low-cristobalite SiO2(101) (single-silanol coverage: 4.9 nm⁻²), band of the Hf-O stretch of O bonded to C and Hf (mixed with the Hf-C stretch of CH3 bonded to Hf; one mode per cell) at the reacting site after the step O-H* + Hf(MeCp)2Me(OMe) → O-Hf(MeCp)Me(OMe)* + MeCpH, lateral cell size 1.6 nm²
functional: PBEsol
remark: not checked against measurements; the product may have lower forms
infrared band strength per cell for out-of-plane polarisation: 5.1 km/mol